DFT results

[PBE] BaMg2Ge2 (barium magnesium germanide) (I4/mmm, #139): total magnetic moment per atom = 0.00 μ_B/atom
[rev-vdW-DF2] NaGeP (P63mc, #186): total magnetic moment per atom = 0.00 μ_B/atom